Simulation summary

cyclo[CCHCHCHCHCH](ads) + O(ads) → cyclo[CCCHCHCHCH](ads) + OH(ads) on Ru(10-11) by rev-vdW-DF2 (remark: not checked against measurements) → reaction energy with each species adsorbed separately 0.36 eV
otherwise H-covered 4H-SiC(0001) with bilayer steps, reaction C2H5* → H* + C2H4(g) (β-hydride elimination; the group's β H atom goes to the C atom that bore the alkyl) at two neighbouring atoms of a step's edge (C-C2H5 and C-H), 2.62 nm² cell by RPBE//r2SCAN+rVV10 (remark: not checked against measurements) → reaction energy to the separated products -0.20 eV, reaction energy ΔE before by-product desorption, products adsorbed -0.11 eV, energy required to desorb the gaseous product -0.09 eV
Ta(NH)Br3* dissociation into TaBr3* + NH* on the nitrogen-terminated (10-11) surface of ε-TaN by optB88-vdW//rev-vdW-DF2 (remark: this method puts whole depositions too far uphill) → reaction energy with each species adsorbed separately -0.24 eV
reaction TaCp(CO)4* → Ta(cyclo[CCHCHCHCH])(CO)4* + H* on Al-terminated Al3Ta(110) by optB88-vdW//rev-vdW-DF2 (remark: this method puts whole depositions too far uphill) → reaction energy with each species adsorbed separately -0.28 eV